Computed values

Calculations on PdVF6 in P-1 with r²SCAN+U yield a density of 4.37 g/cm³ and an energy above competing phases of -22 meV/atom.

Calculations on Ba2XeO6 in Fm-3m with DFT (PBE) yield a density of 5.60 g/cm³, an energy above competing phases of 227 meV/atom and a cohesive energy of 3.53 eV/atom.

With DFT (r2SCAN), we obtain for IrMn2 in Cmcm a density of 12.10 g/cm³, an energy above competing phases of -9 meV/atom, a cohesive energy of 4.93 eV/atom and a states at Fermi level of 0.45 per eV per atom.

Calculations on K2LiCrF6 in P4/mmm with r²SCAN+U yield a density of 3.14 g/cm³ and an energy above competing phases of 108 meV/atom.

With DFT (PBE), we obtain for FeNbB in P-62m a density of 7.98 g/cm³, an energy above competing phases of -36 meV/atom, a cohesive energy of 6.63 eV/atom and a states at Fermi level of 0.59 per eV per atom.

Calculations on Ni9P8 in Fm-3m with DFT (PBE) yield a density of 5.30 g/cm³, an energy above competing phases of 82 meV/atom, a cohesive energy of 4.56 eV/atom and a states at Fermi level of 0.43 per eV per atom.

Calculations on RhNaSe2 in R-3m with DFT (r2SCAN) yield a density of 5.79 g/cm³, an energy above competing phases of 20 meV/atom and a cohesive energy of 3.73 eV/atom.

Calculations on SnIrLi2 in F-43m with DFT (r2SCAN) yield a density of 8.89 g/cm³, an energy above competing phases of -24 meV/atom, a cohesive energy of 3.81 eV/atom and a states at Fermi level of 0.37 per eV per atom.

With DFT (r2SCAN), we obtain for Rb2Co2O5 in Cccm a density of 3.40 g/cm³, an energy above competing phases of 104 meV/atom and a cohesive energy of 4.11 eV/atom.

Calculations on Mo2Fe5Na3O10 in P-1 with r²SCAN+U yield a density of 5.40 g/cm³ and an energy above competing phases of 39 meV/atom.

With DFT (r2SCAN), we obtain for PtNaAs in P213 a density of 7.25 g/cm³, a cohesive energy of 3.76 eV/atom and a states at Fermi level of 0.189 per eV per atom.

With r²SCAN+rVV10, we obtain for PaOF3 in R32 a density of 4.50 g/cm³, an energy above competing phases of 132 meV/atom and a cohesive energy of 6.33 eV/atom.

Calculations on NdO(OH) in P21 with DFT (r2SCAN) yield a density of 5.87 g/cm³ and an energy above competing phases of -27 meV/atom. In experiments on NdO(OH) (monoclinic, P21/m), the density is 5840 kg/m³.

Calculations on Ni3Ta2Si in P63/mmc with DFT (r2SCAN) yield a density of 12.21 g/cm³, a cohesive energy of 6.26 eV/atom and a states at Fermi level of 0.58 per eV per atom.

Calculations on TiNiS3 in R-3 with DFT (r2SCAN) yield a density of 3.87 g/cm³ and a cohesive energy of 4.67 eV/atom.

With r²SCAN+rVV10, we obtain for RbMn2AlO6 in Cm a density of 3.80 g/cm³, an energy above competing phases of 9 meV/atom and a cohesive energy of 5.29 eV/atom.

Calculations on MgB2H2 in P-3m1 with DFT (PBE) yield a density of 2.31 g/cm³, an energy above competing phases of 240 meV/atom and a cohesive energy of 3.65 eV/atom.

With DFT (r2SCAN), we obtain for YZr5Pb2Se in Amm2 (no spin) a density of 8.29 g/cm³, a cohesive energy of 5.09 eV/atom and a states at Fermi level of 0.326 per eV per atom.

Calculations on VLiCl3 in P-31m with r²SCAN+U+rVV10 yield a density of 2.77 g/cm³ and an energy above competing phases of 34 meV/atom.

With DFT (PBE), we obtain for Cs2CaVI6 in Fm-3m a density of 4.33 g/cm³, an energy above competing phases of 62 meV/atom and a cohesive energy of 2.88 eV/atom.

With DFT (PBE), we obtain for IrTiGe in P63/mmc a density of 11.47 g/cm³, a cohesive energy of 6.11 eV/atom and a states at Fermi level of 0.56 per eV per atom.

Calculations on MnBrCl in P21212 with r²SCAN+U+rVV10 yield a density of 3.86 g/cm³ and an energy above competing phases of 34 meV/atom.

With DFT (PBE), we obtain for Na2FeTeO6 in P-1 a density of 4.79 g/cm³, an energy above competing phases of 102 meV/atom and a cohesive energy of 4.06 eV/atom.

Calculations on IrCoTmB2 in Fdd2 with DFT (PBE) yield a density of 11.17 g/cm³ and a states at Fermi level of 0.45 per eV per atom.

With DFT (r2SCAN), we obtain for Cu5LuS4 in Pmc21 a density of 6.36 g/cm³, an energy above competing phases of 42 meV/atom and a cohesive energy of 4.28 eV/atom. Measurements on Cu5LuS4 (hexagonal Cu5RTe4 type) find a density of 5.77 g/cm³ (direct density measurement).

With DFT (r2SCAN), we obtain for MgBa2H6 in P-3m1 a density of 3.99 g/cm³, an energy above competing phases of -23 meV/atom and a cohesive energy of 2.77 eV/atom.

With DFT (r2SCAN), we obtain for Mn2Li3GeAs in P4mm a density of 4.10 g/cm³ and a cohesive energy of 3.06 eV/atom.

With DFT (PBE), we obtain for Zr3OS in Cmcm a density of 6.70 g/cm³, an energy above competing phases of 113 meV/atom, a cohesive energy of 6.59 eV/atom and a states at Fermi level of 0.50 per eV per atom.

With DFT (r2SCAN), we obtain for TcNpB4 in Cmmm a density of 10.07 g/cm³, a cohesive energy of 6.52 eV/atom and a states at Fermi level of 0.367 per eV per atom.

With r²SCAN+rVV10, we obtain for RuLa2I2 in R-3m a density of 6.11 g/cm³ and a cohesive energy of 4.61 eV/atom.

Calculations on CrFe2O4 in Imma with r²SCAN+U yield a density of 5.10 g/cm³ and an energy above competing phases of 13 meV/atom.

With DFT (r2SCAN), we obtain for NaH in Pm-3m a density of 1.58 g/cm³, an energy above competing phases of 156 meV/atom and a cohesive energy of 1.84 eV/atom. In experiments on NaH (Fm-3m), the density is 1.36 g/cm³ (298 K) and the cohesive energy is 91.8 kcal/mol, or 1.99 eV per atom (298 K).